Calculated properties

## glassy InGeSe (atomic ratio In:Ge:Se = 20:20:60)
r²SCAN results
remark: a learned potential made the glass
low-frequency dielectric constant: 15.0

## glassy Ge–Te–Se (13 at.% Ge, 32 at.% Te and 55 at.% Se)
r²SCAN results
remark: a learned potential made the glass
low-frequency dielectric constant: 15.5

## glassy Ge–Si–Te–Se (12 at.% Ge, 21 at.% Si, 38 at.% Te and 29 at.% Se)
r²SCAN results
remark: a learned potential made the glass
low-frequency dielectric constant: 11.4

## glassy tantalum lanthanum niobium oxide (La/(Ta+La+Nb) = 0.28, Nb/(Ta+La+Nb) = 0.22)
r²SCAN results
remark: a learned potential made the glass
low-frequency dielectric constant: 19.7

## amorphous Si61Al39 oxynitride with 20% N
r²SCAN results
remark: a learned potential made the glass
low-frequency dielectric constant: 6.11

## glassy silicon boron aluminum oxide (B/(Si+B+Al) = 0.43, Al/(Si+B+Al) = 0.07)
r²SCAN results
remark: a learned potential made the glass
low-frequency dielectric constant: 3.63

## glassy boron sodium silicon germanium oxide (Na/(B+Na+Si+Ge) = 0.25, Si/(B+Na+Si+Ge) = 0.22, Ge/(B+Na+Si+Ge) = 0.16)
r²SCAN results
remark: a learned potential made the glass
low-frequency dielectric constant: 5.31

## glassy silicon boron aluminum titanium oxide (B/(Si+B+Al+Ti) = 0.13, Al/(Si+B+Al+Ti) = 0.08, Ti/(Si+B+Al+Ti) = 0.08)
r²SCAN results
remark: a learned potential made the glass
low-frequency dielectric constant: 4.30